Calculated properties

Q: What does DFT (LDA) give for a sheet of PbFCl?
A: The calculated band gap is 3.3 eV.

Q: What does DD-r2SCANH give for monoclinic Bi2Si2O7 (space group #12) ((001) biaxial strain, ε∥ = +1%, ε⊥ = 0)?
A: The calculated band gap is 4.3 eV.

Q: What does BEEF-vdW give for orthorhombic TaV2Ni6Hg3 (space group #65)?
A: The calculated band gap is 0.0 eV.

Task: estimate the DSH result for rhombohedral Cd2HfTiO6 (space group #146) (uniaxially strained by +1.5% along [0001]).
Answer: calculated band gap 5.3 eV

Task: estimate the hybrid DFT (HSE06) result for monoclinic indium oxide (space group #12) ((001) biaxial strain, ε∥ = +3%, ε⊥ = 0).
Answer: calculated band gap 1.9 eV
Measurements on unstrained In2O3 (cubic, Ia-3) find a band gap of 2.8 eV (direct).

Task: estimate the revPBE0 result for tetragonal In4PAsSb2 (space group #115).
Answer: calculated band gap 0.8 eV

Q: What does HLE17 give for rhombohedral Ca2BiSbO6 (space group #148)?
A: The calculated band gap is 2.9 eV.

Task: estimate the SCAN result for monoclinic Pt2AgNiSi4 (space group #6) ((001) plane strained biaxially by +1.5%).
Answer: calculated band gap 0.0 eV

Q: What does PBEsol+D3(BJ) give for C20Cl14N4 (space group P-1) (at 3 GPa)?
A: The calculated band gap is 1.1 eV.

Q: What does HSE06+D3 give for LaGeTe3 (space group P-31m) (on the lattice of LaSiTe3)?
A: The calculated band gap is 1.4 eV.

Task: estimate the HSEsol result for triclinic C9H11NS3 (space group #1).
Answer: calculated band gap 3.8 eV

Task: estimate the DFT (r2SCAN) result for tetragonal Ba2WCuO6 (space group #139).
Answer: calculated band gap 0.6 eV